DFT (r2SCAN) predicts that the (311) surface of Ru (space group Fm-3m) (16.0 Å slab, relaxed in the 1×1 cell, cut between atomic planes 1.14 Å apart) (remark: r2SCAN probably overstates the clean faces' magnetism) has a workfunction of 4.41 eV. Experimentally, Ru (P63/mmc) has a work function of 4.6 eV (polycrystal).